Calculated properties

[r2SCAN meta-GGA] Zr substituting for Al at the Σ3 (112)[1-10] symmetric tilt grain boundary in CsCl-type RhAl, most stable site, one solute atom per 0.87 nm²: shortest Zr–Rh interatomic distance involving the solute = 2.62 angstrom, shortest Zr–Al interatomic distance involving the solute = 3.07 angstrom, Bader charge of solute Zr = 1.71 e, V_Voronoi of the Zr solute = 14.9 Å^3